Within LAK on r²SCAN geometries, an O atom (bonded to 1 In, 1 Ga and 1 Zn; 3.71 Å from the defect) at an O vacancy (charge 0; the missing O was bonded to 1 In, 1 Ga and 1 Zn; nearest metals Zn at 1.7 Å, Ga at 1.7 Å, In at 2.5 Å, Ga at 2.6 Å and In at 2.9 Å) in amorphous InGaZnO4 (a-InGaZnO4) (remark: such values missed their lab check; a learned potential made the glass; includes a lasting rearrangement of the glass) is found to have a NQCC C_Q for ¹⁷O of 5.01 MHz.